DFT results

Compound, Symmetry, System, Functional, Remark, Result
wurtzite AlN, "P6_3mc, hexagonal", C in an interstitial position, r²SCAN, -, C–N nearest-neighbour bond length for charge +4 1.35 angstrom; C–N nearest-neighbour bond length for charge -2 1.54 angstrom
unsupported (101) slab of rutile TiO2 (space group P42/mnm) containing 6 cation layers, -, "2×1 surface unit cell, area 50 Å², H2O adsorbed on both sides, 3 on each", r²SCAN+rVV10, this method missed its lab check, "γ_surf (mean of both faces, relative to the crystal and free H2O at 0 K) 0.05 J/m^2; binding energy per adsorbed H2O relative to the pristine film (negative for favorable binding) -1.467 eV"
gaseous Mo(allyl)⁺, -, "quintet, cation of: (allyl)molybdenum", ωB97X-D3(BJ), -, zero-point energy E_ZP 1.915 eV
"rhodium interstitial in hydrogenated SiCN glass, 39 at.% hydrogen", -, "net charge +2, mean of per-cell minimum-energy sites", r²SCAN, this method missed its lab check; the glass is a bond-switching model, nearest-neighbour distance from Rh 1.63 angstrom
transition state of the gas-phase protolysis Ru(C2H5)Cp(CO)2 + CH3CH(CH3)OH → Ru(CH3CH(CH3)O)Cp(CO)2 + C2H6, -, reaction path with spin multiplicity 1, ωB97X-D3(BJ), -, imag. freq. (abs. value) 997 cm-1; Ru–H bond length (additional bond between the reactants) 1.85 angstrom; Mayer bond order of the additional Ru–H bond between the two reactants 0.17; Σq_Hirshfeld (atoms of reactant 1) 0.20 e
the gas-phase oxidative addition MoCl4 + NH3 → MoH(NH2)Cl4, -, -, ωB97X-D3(BJ), -, Hirshfeld charge q_Mo in reactant 1 0.61 e; second reactant's reacting N–H bond length 1.01 angstrom; Mayer bond index for the N-H bond that reacts in the second reactant 1.00; q_Hirshfeld(N) in reactant 2 -0.33 e
B1 MgO, -, "oxygen–magnesium divacancy (V_{O}–V_{Mg}), charge -1, spin 1/2, about C4v symmetry, nucleus: Mg with 5 O at 2.04 to 2.09 Å, with the most spin", DD-PBE0 on HSE06 geometries, -, e²qQ/h for ²⁵Mg 4.39 MHz; site spin magnetisation (Voronoi-cell integration) 0.179 electrons
(001)-oriented polar orthorhombic Hf0.5Zr0.5O2 (space group Pca2_1) between short-circuited oxygen-terminated RuO2(100) electrodes, -, "8 cation planes thick, ordered alloy, rutile RuO2 strained to fit the film, abrupt single-domain model, polarization counted from cubic fluorite, polarized from bottom to top, with one O moved from the film's outermost layer into the electrode at the bottom interface, one per 79 Å², neutral cell", LDA on r²SCAN+rVV10 geometries, not checked against measurements; includes a change in the film far from the defect; an unfinished lab check has two electrodes in the wrong order; the film became distorted at an interface, energy to transfer that O atom into the electrode 3.90 eV
gas-phase dissociative ionization e⁻ + 1-C4H8 → CH2CHCH2CH2⁺ (rearranged) + H + 2 e⁻, -, parent molecule: 1-butene, ωB97M-V//ωB97X-D3(BJ), -, thermodynamic threshold (T = 0 K) 10.86 eV
CH2CHCHCCH2* on Si-terminated PtSi(011) (setting with b < a < c), -, -, optB88-vdW//rev-vdW-DF2, the same calculation in rev-vdW-DF2 missed its lab check on binding energies, harmonic free energy of adsorption at 10 Pa and 200 °C -1.46 eV; harmonic free energy of adsorption at 10 Pa and 300 °C -1.17 eV; harmonic free energy of adsorption at 10 Pa and 400 °C -0.88 eV
"ZrO2(-111) (monoclinic, hydroxylated, bridging OH at 4.5 nm⁻²)", -, "surface Zr atom (bonded to 6 O, and to N of the adsorbate; 1.5 Å below the adsorbate-free surface's top heavy atom; one of 2 alike) beside the adsorbed product of the step O-H* + ZrCp(NMe2)3 → O-Zr(C5H5)(NMe2)2* + HNMe2, adsorbate coverage of 0.75 per nm²", r²SCAN+rVV10, the product may have lower forms, shortest Zr–O bond length 2.08 angstrom; d_max(Zr–O) 2.30 angstrom; bond length between surface Zr and adsorbate N 2.43 angstrom
amorphous In-Ga-Zn oxide (In:Ga:Zn = 1:3:6), -, "Zn atom (bonded to 3 O; to 4 O without the defect; 2.45 Å from the defect) at an O vacancy (charge 0; the missing O was bonded to 1 In, 1 Ga and 1 Zn; nearest metals Ga at 1.7 Å, In at 1.8 Å, Zn at 2.5 Å, Zn at 3.3 Å and Zn at 3.5 Å)", r²SCAN, such values missed their lab check; a learned potential made the glass, zinc-67 quadrupolar coupling C_Q 45.0 MHz; η (EFG) 0.70
an adlayer of CH3O on Si-terminated C54-TiSi2(111), -, 1.36 nm² cell, optB88-vdW//rev-vdW-DF2, not checked against measurements; the surface itself rearranges; lies above a mixture of thinner and denser layers in rev-vdW-DF2, "adlayer formation energy per adsorbate at 4.4 nm⁻², from CH4(g), H2O(g) and H2(g) -0.10 eV"
organosilicate glass (SiCOH) with one methyl group to each Si (modelled as Si22C22O33H66), -, "one Xe atom, at one cell's bottleneck, centred 1.88 Å from the nearest atom of the undisturbed glass, closest contact Xe to H 2.90 Å, at the transition state", r²SCAN+rVV10, "the glass is a bond-switching model; what the saddle joins is unconfirmed; the barrier is only a lower bound for its path; one of the path's saddles is unconfirmed, so the barrier may be too low", Xe Bader charge 0.03 e; maximum atomic displacement of the glass 2.98 angstrom; glass-network distortion energy ΔE_dist 0.65 eV
BN, F-43m, "interstitial F, charge +1, no free-carrier scattering, 1e20 defects/cm³", PBEsol (partly with r²SCAN force constants) + T-matrix and Boltzmann transport, "the same calculation in r2SCAN missed its lab check on dopants that give free carriers; the defect's scattering is probably a little low; from a small supercell, whose images affect the defect strongly", average rate of phonon scattering by defects at 3 THz from bond-stiffness changes alone 0.055 ns⁻¹; average rate of phonon scattering by defects at 4 THz from bond-stiffness changes alone 0.19 ns⁻¹; average rate of phonon scattering by defects at 6 THz from bond-stiffness changes alone 1.3 ns⁻¹; average rate of phonon scattering by defects at 8 THz from bond-stiffness changes alone 7.3 ns⁻¹; average rate of phonon scattering by defects at 12 THz from bond-stiffness changes alone 90 ns⁻¹; average rate of phonon scattering by defects at 16 THz from bond-stiffness changes alone 89 ns⁻¹
OH-terminated amorphous Al2O3 (7.2 OH nm⁻²), -, "bis(ethylcyclopentadienyl)ruthenium adsorbed on a full inhibitor layer of acetylacetone (enol) (bound by Hacac + OH* → C5H7O2* + H2O; 3.6 per nm²), 1.11 nm² supercell, gas pressure 10 Pa", transition-state theory on ωB97M-V//r²SCAN+rVV10, not checked against measurements; crowded by its periodic images; one patch of a glass that a learned potential made; the slab has a lower form; with estimated vibrations, "log10 of the equilibrium site occupancy (fraction of sites) by the intact molecule at 250 °C, neglecting reactions -7.2"